Calculated properties

an O vacancy near the interface of amorphous HfO2 on amorphous In2O3, 4.1 Å into the amorphous HfO2 from interface 1, at a site bonded to 4 Hf by DFT-r2SCAN (remark: one site in one model; one charge is only metastable; the defect moves or rebonds away from this site; a lower structure may be missing; the same calculation in HSE06 missed its lab check) => E(+2/0) − EV, with EV of amorphous In2O3 3.37 eV